Calculations on Sb substituting for Te (5-fold site) in beta-TeI in C2/m (1 in 12) with rVV10 yield a M_tot per cell of 0.999 μB and a maximum site-projected spin moment of 0.247 μB.
With LDA, we obtain for a Pb_Al center (6-fold site) in theta-Al₂O₃ in C2/m, #12 (1 in 12) a M_tot per cell of 0.986 μB and a maximum site-projected spin moment of 0.457 μB.
With LDA, we obtain for a Br_Se center (3-fold site) in AgSe₃I in Pmna, #53 (1 in 24) a M_tot per cell of 1 μB and a maximum site-projected spin moment of 0.543 μB.
Calculations on Ge substituting for P in Na3InP2O8 in C2/m (1 in 8) with r²SCAN+D3(BJ)-ATM yield a M_tot per cell of 1 μB and a maximum site-projected spin moment of 0.657 μB.
Calculations on a B_C center (site 2 of 2) in Si₈C₇Ge in F4̄3m, #216 (1 in 28) with r²SCAN (remark: doubtful) yield a M_tot per cell of 0.266 μB and a maximum site-projected spin moment of 0.020 μB.
With r²SCAN, we obtain for Ni substituting for Cu in Cu2CdSnSe3Te in Cm (25% Ni) a M_tot per cell of 1.083 μB and a maximum site-projected spin moment of 0.924 μB.
Calculations on a C_N center (site 2 of 4) in SnSi₂N₄ in Cc, #9 (1 in 16) with TASK yield a M_tot per cell of 1 μB and a maximum site-projected spin moment of 0.432 μB.
Calculations on a neutral V_K center in K₂PdF₆ in P3̄m1, #164 (27-atom cell) with r²SCAN yield a M_tot per cell of 1 μB and a maximum site-projected spin moment of 0.141 μB.
With PBEsol, we obtain for an As_Se center in Ag₂ZnGeSe₄ in I4̄, #82 (1 in 16) (remark: doubtful: the moment doesn't fit the electron count, so bands are partly filled on this k-mesh) a M_tot per cell of 0.775 μB and a maximum site-projected spin moment of 0.155 μB.
Calculations on a S_P center in SmRu₂P₂ in I4/mmm, #139 (25% S) with HSE06 yield a M_tot per cell of 12.15 μB and a maximum site-projected spin moment of 5.845 μB.
With r²SCAN, we obtain for Mo substituting for Ca in CaGa4O7 in C2/c (1 in 4) a M_tot per cell of 4 μB.
Calculations on a neutral V_Ga center (site 6 of 7) in Ga₇P₂As₂Sb₃ in Cm, #8 (42-atom cell) with LDA (remark: doubtful) yield a M_tot per cell of 0.000 μB and a maximum site-projected spin moment of 0.000 μB.
With optPBE-vdW, we obtain for a Zr_Nb center (site 2 of 2) in Nb₂MoO₈ in P1, #1 (1 in 6) (remark: doubtful) a M_tot per cell of 0.162 μB and a maximum site-projected spin moment of 0.022 μB.
Calculations on Ti substituting for Cr in MgMnCr4Se8 in I-4m2 (1 in 8) with PBEsol yield a M_tot per cell of 30 μB and a maximum site-projected spin moment of 4.034 μB.
With PBEsol, we obtain for a neutral Agᵢ center in NaAgC₂ in P4/mmm, #123 (32-atom cell) (remark: doubtful) a M_tot per cell of 0.397 μB and a maximum site-projected spin moment of 0.024 μB.
Calculations on a Hg_In center in Cs₂KInCl₆ in Fm3̄m, #225 (1 in 4) with PBEsol yield a M_tot per cell of 1 μB and a maximum site-projected spin moment of 0.159 μB.